Calculated properties

Crystal & Space group & System & Method & Volume [Å³/atom] \\
\hline
GeSi3 & Pm, No. 6 & -3% isotropic strain within the (001) plane & Tersoff (force field) & 20 \\
CrO6W & P4/mmm, No. 123 & -1% isotropic strain within the (001) plane & r²SCAN & 13 \\